Simulation summary

1. uncovered (111) face of rhodium, N atom (in C2H6N; bonded to 2 C, and to 2 Rh of the surface) of reacted Ta(NMe2)5 (split into C8H24N4Ta (on Rh) and C2H6N (on Rh)), coverage 1.01 × 10¹⁴ cm⁻²: r2SCAN ΔSCF on r2SCAN+rVV10 geometries (remark: its lab check passed, but had no case like this; other products may be lower) core-level N 1s binding energy (from the Fermi level, calibrated to one measured line) 398.44 eV
2. amorphous In-Ga-Zn oxide (In:Ga:Zn = 4:2:3), In atom (bonded to 5 O; 3.75 Å from the defect) at an O vacancy (charge +2; the missing O was bonded to 1 In, 1 Ga and 2 Zn; nearest metals Zn at 2.3 Å, Zn at 2.3 Å, Ga at 2.9 Å, Ga at 3.2 Å and In at 3.7 Å): r2SCAN (remark: not checked against measurements; a learned potential made the glass; includes a lasting rearrangement of the glass; without the cell's charged background, about 0.2 eV higher per unit of positive charge; with the core hole its sign may differ) initial-state In 1s binding-energy shift (relative to its element's mean in the defect-free film) 0.71 eV, initial-state In 1s binding-energy shift (relative to the same atom without the defect) 0.08 eV
3. cluster of 6 Ti atoms on Ir(111), no reaction with the surface: r2SCAN+rVV10 (remark: this method missed its lab check; a larger cell may hold a lower, longer shape) energy of the heaped or upright form less the flat-lying form 2.19 eV
4. polar Pca2₁ phase of HfO$_2$ with 6.25 cat.% La and F on 3.12% of anion sites, stress-free, one SQS (Hf$_{30}$La$_2$O$_{62}$F$_2$), homogeneous switching, polar layers become spacers and spacers become polar: r2SCAN+rVV10 (remark: not checked against measurements) switching barrier 80.8 meV per formula unit, energy of the reversed state relative to the start, with the dopants left in place 32.5 meV per formula unit, spontaneous polarization (half the charge switched along c) 49.2 μC/cm²
5. IGZO (InGaZnO$_4$) (P2/m), oxygen–oxygen defect pair (O$_{\mathrm{i}}$–O$_{\mathrm{i}}$), cation-ordered supercell, global-minimum configuration found per charge state: HSE06 (remark: not checked against measurements) change in formation energy at a hydrostatic volume change of -1.5% (charge -2, Fermi level at the valence band top) 252 meV, change in formation energy at a hydrostatic volume change of +1.5% (charge -2, Fermi level at the valence band top) -254 meV, change in formation energy at -2% biaxial strain in the (001) plane (charge -2, Fermi level at the valence band top) 606 meV, change in formation energy at +2% biaxial strain in the (001) plane (charge -2, Fermi level at the valence band top) -638 meV, change in formation energy at -1% strain under uniaxial stress along [100] (charge -2, Fermi level at the valence band top) 101 meV, change in formation energy at +1% strain under uniaxial stress along [100] (charge -2, Fermi level at the valence band top) -101 meV
6. monoclinic (P21/c) HfO2 with Ge on 25% of the cation sites, stress-free, one quasi-random Hf24Ge8O64 cell: r2SCAN+rVV10 (remark: not checked against measurements; the monoclinic phase is strongly distorted) mean optical permittivity 4.52
7. a-C:H network whose H atomic fraction is 36% (represented by C$_{96}$H$_{54}$), one N2 molecule, lowest-energy interstitial site of one cell, centre 2.86 Å from the nearest pristine host atom, shortest contact with the host N···H 2.62 Å: r2SCAN+rVV10 (remark: not checked against measurements; the glass is a bond-switching model; for the intact gas, which may also react with the glass) solution energy (from the free gas, negative if bound) -0.35 eV, zero-point correction to the solution energy 0.02 eV
8. gaseous MoCp(CO)2, name: dicarbonyl(cyclopentadienyl)molybdenum: ωB97M-V//ωB97X-D3(BJ) (remark: spin-contaminated) Mo 4d share of the orbital emptied by vertical ionization 71 %, C 2p share of the orbital emptied by vertical ionization 18 %, O 2p share of the orbital emptied by vertical ionization 7 %, root-mean-square radius of the orbital emptied by vertical ionization 1.7 Å
9. CH$_2$NH dissociation into CH$_2$ and NH on the Ni-terminated (100) surface of δ-Ni$_2$Si (lattice axes b < a < c): harmonic transition-state theory on optB88-vdW//rev-vdW-DF2 (remark: the same calculation in rev-vdW-DF2 missed its lab check on barriers) log10 of the forward rate constant in s⁻¹ (200 °C) -0.6, log10 of the forward rate constant in s⁻¹ (300 °C) 1.9, log10 of the forward rate constant in s⁻¹ (400 °C) 3.6, log10 of the backward rate constant in s⁻¹ (300 °C, per site at unit coverages) 2.8, log10 of the reaction probability per collision from the gas (300 °C) -3.4
10. pre-reaction adduct for gas-phase formation of Al(CH$_2$)(CH$_3$)$_2$ and Si(OH)(OSiH$_3$)$_3$ from Al(CH$_3$)$_3$ and Si(O)(OSiH$_3$)$_3$, doublet; second reactant: a molecular model of a non-bridging oxygen, which is an Si-O radical; surface modeled: silica: PBE0-D3(BJ)//ωB97X-D3(BJ) (remark: not checked against measurements) enthalpy at 298 K relative to the separated reactants -275.4 kJ/mol
11. reactant-complex minimum on the gas-phase potential energy surface for the addition MoO$_2$I$_2$ + HCHO → Mo(HCOO)(OH)I$_2$, multiplicity = 1: PW6B95-D3(BJ)//ωB97X-D3(BJ) (remark: not checked against measurements) enthalpy at 298 K relative to the separated reactants -26.0 kJ/mol
12. gas-phase reaction AgCp → Ag + Cp: a collision-limit estimate on CCSD(T)//PBE0-D3(BJ) (remark: not checked against measurements) log10 of an upper bound on the high-pressure rate constant in s⁻¹ (200 °C) -0.8, log10 of an upper bound on the high-pressure rate constant in s⁻¹ (300 °C) 2.2, log10 of an upper bound on the high-pressure rate constant in s⁻¹ (400 °C) 4.3